Relaxed structures from a DFT study of the gas-phase ligand exchange TaF5 + Ga(CH3)3 → Ta(CH3)F4 + Ga(CH3)2F

They can include metastable forms and fragments. Learned potentials proposed many of the starting structures.

An intermediate (3 C, 5 F, 1 Ga, 9 H and 1 Ta atoms, singlet), relaxed in ωB97X-D3(BJ):
19
pbc="F F F"
Ta -1.539 0.777 1.267
F -3.041 1.834 0.972
F -1.855 0.5 3.086
F -0.316 2.158 1.621
F -1.172 1.048 -0.689
F -2.295 -0.886 0.813
Ga 0.449 -0.145 -0.84
C -0.239 -1.706 -1.784
H -0.458 -1.462 -2.834
H -1.164 -2.065 -1.31
H 0.497 -2.525 -1.776
C 1.92 1.103 -1.126
H 1.778 1.997 -0.5
H 1.981 1.417 -2.179
H 2.882 0.641 -0.854
C 0.477 -0.494 1.298
H 0.829 -1.494 0.982
H 1.34 0.094 1.637
H -0.074 -0.791 2.215

The reactants' complex (3 C, 5 F, 1 Ga, 9 H and 1 Ta atoms, singlet), relaxed in ωB97X-D3(BJ):
19
pbc="F F F"
Ta 1.889 -1.476 1.919
F 3.06 -2.374 3.023
F 3.087 -0.171 1.273
F 2.184 -2.492 0.359
F 1.258 -0.221 3.18
F 0.349 -2.512 2.26
Ga -0.963 0.759 -0.972
C -1.356 2.63 -0.553
H -2.002 3.11 -1.302
H -0.419 3.206 -0.477
H -1.85 2.698 0.43
C 0.277 -0.196 0.286
H 0.388 0.461 1.158
H -0.228 -1.152 0.489
H 1.194 -0.313 -0.308
C -1.621 -0.314 -2.472
H -0.782 -0.798 -2.997
H -2.269 -1.123 -2.096
H -2.196 0.278 -3.199
